DFT results

DFT (PBE) predicts that GeIrPd (P6_3/mmc, no. 194) has a density of states within about 0.2 eV of the Fermi level of 0.538 states/eV per atom.

DFT (PBEsol) gives In2PSb (P3m1, no. 156) a formation energy of -0.08 eV per atom.

EAM (force field) gives CoPdPt (P3m1, no. 156) an elastic constant C44 of 61.70 GPa, a Poisson's ratio (Hill average) of 0.366, a longitudinal speed of sound in a polycrystal of 4.768 km/s, a transverse speed of sound in a polycrystal of 2.190 km/s and an elastic Debye temperature of 307.5 K.

DFT (PBE) predicts that CdGa5P4 (R3m, no. 160) has a density of states within about 0.2 eV of the Fermi level of 0.219 states/eV per atom.